First-principles data

amorphous In-Ga-Zn oxide (In:Ga:Zn = 1:3:6), hydroxyl's H at an O vacancy holding two H (charge +2) by LAK on r2SCAN geometries (remark: such values missed their lab check, which had only other elements; a learned potential made the glass; some sites aren't minima in HSE06; some sites include a lasting rearrangement of the glass) -> size of the quadrupole coupling C_Q of ²H (mean over 8 sites) 0.236 MHz, size of the quadrupole coupling C_Q of ²H (lowest of 8 sites) 0.181 MHz, size of the quadrupole coupling C_Q of ²H (highest of 8 sites) 0.286 MHz, scatter (1σ) of the size of the quadrupole coupling C_Q of ²H (over 8 sites) 0.032 MHz